Simulation summary

* amorphous InGaZnO4 (cooled at 3 K/ps), Zn atom (bonded to 5 O; 3.52 Å from the defect) at interstitial H (charge -1; as a hydroxyl; nearest metals Ga at 2.4 Å, Ga at 2.5 Å, Zn at 2.5 Å, Ga at 2.6 Å and In at 2.7 Å): LAK on r2SCAN geometries (remark: such values missed their lab check; a learned potential made the glass; metals trap two of the electrons, and in HSE06 such forms are almost never as stable as charge +1; includes a lasting rearrangement of the glass; the sign means little, as η is near 1) electric quadrupole interaction constant C_Q(⁶⁷Zn) 20.9 MHz
* bare Ru(0001) slab, reaction BuPO3H2 → C4H10O3P* + H* (by C-H scission; BuPO3H2 = butylphosphonic acid), 1.01 nm² cell, gas at 10 Pa: transition-state theory on optB88-vdW//r2SCAN+rVV10 (remark: r2SCAN+rVV10 missed its lab check on sticking probabilities; crowded by its periodic images; with estimated vibrations) log10 of the surface reaction rate constant relative to the adsorbed state, k in s⁻¹, T = 250 °C 5.9
* zincblende GeSi, zinc-on-germanium substitution (Zn_Ge): r2SCAN with HSE06 band edges (remark: a further charge may be stable) q_max (stable charge states) 0.00 e, minimum stable charge q_min -2 e
* O-Ru(PhEt)(Et-chd·H)* on a-SiO2 (4.1 OH per nm²), formed by reaction of Ru(PhEt)(Et-chd) with O-H*, reaction Ru(PhEt)(Et-chd·H)* + H2 → RuH(PhEt)* + Et-chd·H2, 1.45 nm² cell: optB88-vdW//r2SCAN+rVV10 (remark: not checked against measurements; a higher saddle may lie on the way; a lower path may exist; one patch of a glass that a learned potential made; the precursor's own reaction is doubtful; the slab has a lower form) transition-state energy relative to the adsorbed state 0.84 eV, E_TS − E(separated reactants) 0.73 eV
* amorphous HfO2 surface bearing 6.7 OH groups per nm², reaction C4H4N* + H* → pyrrole at a full inhibitor layer of pyrrole (bound by pyrrole + OH* → C4H4N* + H2O; 3.3 per nm²), 1.19 nm² cell: transition-state theory on optB88-vdW//r2SCAN+rVV10 (remark: r2SCAN+rVV10 missed its lab check on layers' densities and losses; one patch of a glass that a learned potential made) E_a(forward, 250 °C) in the Arrhenius rate law 0.42 eV, log10 of the forward rate constant in s⁻¹ at 250 °C 8.8, log10(k_−1/s⁻¹) for the reverse step at 250 °C 10.9, k_B T² d ln k_des/dT for the gaseous product at 250 °C 0.70 eV, lg(k_des/s⁻¹) for gaseous product desorption, T = 250 °C 10.0
* elementary step SiClN(C(CH3)(NCH3))(CH3)* → SiN(C(CH3)(NCH3))(CH3)* + Cl* on CsCl-structured RuSi(110) with mixed Ru/Si termination: optB88-vdW//rev-vdW-DF2 (remark: not checked against measurements) energy of reaction with all species adsorbed separately 0.96 eV
* F2 adsorbed on bare Si(100), with buckled dimers (p(2×2)), coverage 0.85 per nm², reacted: split into 2 × F (on Si), 1 F-F bond opened: r2SCAN+rVV10 (remark: this method missed its lab check) E_ads for reactive adsorption from the gas phase (negative if exothermic) -9.72 eV
* Ge, complex formed by substitutional tin and substitutional nitrogen (Sn_Ge–N_Ge), at the measured lattice, charge -1: DFT (r2SCAN) (remark: such values missed their lab check; one k-point can split like atoms by about 0.3 eV) initial-state ΔE_B(Ge 2p) w.r.t. perfect crystal (avg. of 2 atoms at r = 4.4 Å from defect center, lower-valued of 2 site types at this r) -0.47 eV, initial-state ΔE_B(Ge 2p) w.r.t. perfect crystal (avg. of 2 atoms at r = 4.4 Å from defect center, higher-valued of 2 site types at this r) -0.13 eV, initial-state Ge 2p BE shift vs. the perfect crystal (avg. of 2 atoms, 4.6 Å from defect center) -0.24 eV, initial-state Ge 2p BE shift vs. the perfect crystal (avg. of 2 atoms, 4.7 Å from defect center) -0.29 eV
* amorphous phase of Si3N4, reaction Si-N + H2 → Si-H + H-N of one molecule with one Si-N bond, mean over 3 typical bonds: PBE0-D3(BJ) on r2SCAN+rVV10 geometries (remark: the same calculation in r2SCAN+rVV10 missed its lab check on reaction energies; a learned potential made the glass; many such bonds gave no path; at some sites the attacked bond doesn't fully break) energy change on reaction, starting from the free gas and the gas-free glass (negative when favoured) 1.03 eV
* gas-phase ligand exchange Pt(MeCp)(CH3)3 + Zn(C2H5)2 → Pt(C2H5)(MeCp)(CH3)2 + Zn(C2H5)(CH3): transition-state theory with Eckart tunneling on ωB97M-V//ωB97X-D3(BJ) (remark: not checked against measurements; a far lower saddle may exist; another path may be far faster) log10 P_rxn (per collision, T = 100 °C, high-pressure limit) -31.8, log10 P_rxn (per collision, T = 200 °C, high-pressure limit) -26.7, log10 P_rxn (per collision, T = 300 °C, high-pressure limit) -23.4, log10 P_rxn (per collision, T = 400 °C, high-pressure limit) -21.0
* amorphous In-Ga-Zn-O (In:Ga:Zn = 1:1:2), O atom (bonded to 2 In and 2 Zn; 3.68 Å from the defect) at interstitial H (charge +1; as a hydroxyl; nearest metals Zn at 2.5 Å, Zn at 2.6 Å, In at 2.8 Å, Zn at 2.8 Å and Zn at 2.9 Å): LAK on r2SCAN geometries (remark: such values missed their lab check; a learned potential made the glass) ¹⁷O quadrupole coupling constant (C_Q) -3.52 MHz
* amorphous indium zinc oxide with an atomic In:Zn ratio of 5:1, Zn atom (bonded to 5 O at 1.98 to 2.24 Å), defect-free, quenched sample 1: LAK on r2SCAN geometries (remark: such values missed their lab check; a learned potential made the glass) electric quadrupole interaction constant C_Q(⁶⁷Zn) -18.9 MHz